We ran r²SCAN+rVV10 on Rb2NaIn3Te6 [Fmmm] and found that its theoretical density is 5.27 g cm⁻³, its E<sub>compound</sub> − E<sub>competing</sub> phases is 5 meV atom⁻¹ and its crystal binding energy relative to isolated atoms is 2.98 eV atom⁻¹.
We ran Boltzmann equation in r²SCAN on LaSbSiO<sub>6</sub> [P-6c2, no. 188] (temperature: 300) and found that its κ<sub>l</sub>,avg (300 K, phonon BTE, r2SCAN) is 12.63 W m-1 K-1, its smallest principal value of the lattice thermal conductivity tensor at 300 K from the Boltzmann transport equation with r²SCAN is 12.19 W m-1 K-1, its max/min LTC anisotropy at 300 K (DFT-r2SCAN + BTE) is 1.05, its mean fractional phonon linewidth at T = 300 K from r²SCAN Boltzmann transport calculations is 0.92 % and its wave-like tunneling fraction of the lattice thermal conductivity at 300 K from the Boltzmann transport equation with r2SCAN is 1.80 %.
When ScHf<sub>3</sub>Be<sub>4</sub>Ge<sub>4</sub> [P-6m2, no. 187] is calculated with DFT (PBEsol), the average volume per atom is 15 A^3/atom.
We ran hybrid DFT (HSE06) on Ca<sub>2</sub>PtSi [Cmcm, no. 63] and found that its net magnetic moment μ is 0.0 μB per atom.
We ran r²SCAN+rVV10 on Co2AlGe2 [P4/nmm] and found that its average volume per atom is 13 A^3/atom.
We ran r²SCAN+U on Ag<sub>2</sub>NiGeO<sub>4</sub> [P2/m, no. 10] (temperature: 300) (remark: without scattering by spins) and found that its maximum directional κ<sub>L</sub> at 300 K from the r2SCAN+U phonon Boltzmann transport equation is 28.01 W m-1 K-1, its average lattice thermal conductivity of the isotopically pure crystal at 300 K (BTE, r2SCAN+U) is 20.57 W m-1 K-1, its lattice thermal conductivity along the a axis at 300 K from the Boltzmann transport equation with r2SCAN+U is 14.29 W m-1 K-1, its lattice thermal conductivity along the b axis at 300 K (BTE, r2SCAN+U) is 18.08 W m-1 K-1 and its phonon thermal conductivity in the c direction at 300 K from the BTE with r2SCAN+U force constants is 27.00 W m-1 K-1.
We ran AMSET without the carriers' screening of phonons (r²SCAN's bands fitted to HSE06's, with spin-orbit coupling) on Ag<sub>2</sub>InAlO<sub>4</sub> [P-3m1, no. 164] and found that its μ<sub>p</sub> at 600 K from AMSET is 3 cm²/(V s), its (S²σ)_max for hole doping (AMSET, T = 600 K) is 16.9 μW/(cm K²), its thermoelectric power from AMSET for 10¹⁹ holes/cm³ at 600 K is 609 μV/K, its maximum p-type thermoelectric figure of merit at 600 K (assumed κ<sub>L</sub>) is 0.76, its hole drift mobility along the second-best axis at T = 600 K from AMSET is 4 cm²/(V s) and its intrinsic hole–polar-phonon scattering rate at 600 K is 206.0 per ps.
When Sr4TiTa3O12 [Im-3m] is calculated with r²SCANh, the net magnetic moment μ is 0.0 μB per atom.
When BiMn<sub>2</sub>O<sub>5</sub> [Pbam, no. 55] (temperature: 300, mass of: Bi, mass: 137.3) is calculated with Boltzmann equation in r²SCAN+U, with Bi's mass set to 137.3 (remark: without scattering by spins), the Tr(κ<sub>ph</sub>)/3 at T = 300 K from the phonon Boltzmann equation at the r2SCAN+U level, with one atomic species assigned a different mass is 5.80 W m-1 K-1, the phonon thermal conductivity κ<sub>ph</sub> in the best heat-conducting direction at 300 K with the mass of one atomic species altered (Boltzmann transport, r2SCAN with a Hubbard U correction) is 6.83 W m-1 K-1, the minimum over directions of the lattice thermal conductivity κ<sub>l</sub> at 300 K from r2SCAN+U Boltzmann transport with mass substitution on one element is 4.88 W m-1 K-1, the ratio of κ<sub>ph</sub> in the most conductive direction to that in the least conductive at 300 K with one element assigned a different mass (BTE, r2SCAN with Hubbard U) is 1.40, the average κ<sub>L</sub> without isotope scattering at 300 K (r2SCAN+U BTE, one element's mass changed) is 5.83 W m-1 K-1 and the a-axis lattice thermal conductivity at 300 K (BTE, r2SCAN+U, atomic mass of one element modified) is 4.88 W m-1 K-1.
We ran r²SCAN+D4 on Ge<sub>3</sub>W<sub>4</sub>Se<sub>3</sub>S<sub>8</sub> [P3, no. 143] and found that its net magnetic moment μ is 0.0 μB per atom.
When Tb<sub>3</sub>PS<sub>2</sub> [Immm, no. 71] is calculated with DFT (PBEsol), the incompressibility is 101 GPa.
When Tl2ReTcSe4 [R-3] is calculated with an optimally tuned hybrid (PBE-based, with a spin-orbit correction), the calculated difference between the minimum direct gap and the fundamental gap with the optimally tuned hybrid functional is 0.00 eV.
We ran DFT (r2SCAN) on FeGeSi [Cmce, no. 64] and found that its calculated band gap is 0.5 eV.
We ran DFT (r2SCAN) on MnAg<sub>2</sub> [P4/nmm, no. 129] and found that its average volume per atom is 17 A^3/atom.
When LiCr(CO<sub>3</sub>)<sub>2</sub> [R-3, no. 148] is calculated with r²SCAN+U, the average volume per atom is 9 A^3/atom.
When AlWO<sub>4</sub> [C2/m, no. 12] is calculated with r²SCAN+U+rVV10, the ΔH<sub>f</sub> is -2.7 eV atom⁻¹.